Computed values

[r2SCAN] Cs2NaPu3O12 (cesium sodium plutonium oxide) (space group R-3m, #166): ab-plane hole mass = 6.9 m_e, effective mass of holes in the c direction = 7.6 m_e
[r2SCAN+rVV10] BiCdInS4 (bismuth cadmium indium sulfide) (space group Imma, #74): effective mass of holes in the c direction = 1.1 m_e, hole effective mass along [100] = 1.3 m_e, effective mass of holes in the b direction = 1.7 m_e
[r2SCAN+U] Pr2NiO4 (space group P42/ncm): ab-plane hole mass = 0.76 m_e
[r2SCAN] RbLuBeS3 (rubidium lutetium beryllium sulfide) (space group Cmcm, #63): hole effective mass along [100] = 0.31 m_e, effective mass of holes in the c direction = 3.5 m_e, effective mass of holes in the b direction = 8.2 m_e
[r2SCAN+rVV10] Sb4Te3Se3 (space group Cm, #8): m_h* (22° from a*) = 0.17 m_e, effective mass of holes in the b direction = 0.19 m_e, m_h at 22° to [001] = 0.26 m_e
[r2SCAN+U+rVV10] NiTc2O8 (nickel technetium oxide) (space group C2/m, #12): hole effective mass along [100] = 2.3 m_e, out-of-plane hole effective mass (⊥ ab) = 6.4 m_e, effective mass of holes in the b direction = 8.9 m_e
[r2SCAN+rVV10] KNaTl2Cl4 (space group P2/m): out-of-plane hole effective mass (⊥ ab) = 0.75 m_e, effective mass of holes in the b direction = 2.9 m_e, hole effective mass along [100] = 3.0 m_e
[r2SCAN+rVV10] La2SiO4I2 (space group P-1, #2): hole effective mass along [100] = 0.87 m_e, effective mass of holes in the b direction = 3.1 m_e